Calculated properties

[scalar-relativistic r2SCAN] an isolated pair of neutral Sr and Te atoms, lowest electronic state found, relative to the separate atoms (remark: not checked against measurements): interatomic potential at 0.3 Å = 11504.6 eV, interatomic potential at 0.35 Å = 7889.5 eV, interatomic potential at 0.4 Å = 5439.2 eV, interatomic potential at 0.45 Å = 3868.5 eV, interatomic potential at 0.5 Å = 2854.1 eV, interatomic potential at 0.6 Å = 1661.3 eV